Simulation summary

Crystal  Case  Method  Remark  Average effective coordination number of Gd  avg. bond length (Gd) [angstrom]  Mean Bader charge q$_B$ of gadolinium [e]  Closest Gd···Gd contact distance [angstrom]  Shortest Gd–vacancy distance d(Gd–V_O) [angstrom]  Average change in bond vectors far from the dopants [angstrom]
unsupported 6-cation-layer slab model of the (111) surface of cubic fluorite CeO$_2$ (Fm-3m)  p(1×2), clean surfaces, 2 substitutional Gd at Ce sites with 1 O vacancy per 102 Å² cell, dopants in the middle of the film  r²SCAN+rVV10  not checked against measurements  6.9  2.328  2.10  4.08  2.50  0.02
a free-standing (001) film of 6 cation layers cut from antipolar orthorhombic (Pbca) ZrO2  indexed on a 10.1 × 5.3 × 5.1 Å cell, bare, doped with 2 Gd for Zr and 1 O vacancy per 53 Å² cell, dopants in the outermost cation layer  r²SCAN+rVV10  not checked against measurements; includes a lasting rearrangement of the host  5.15  2.272  2.10  4.16  2.40  0.02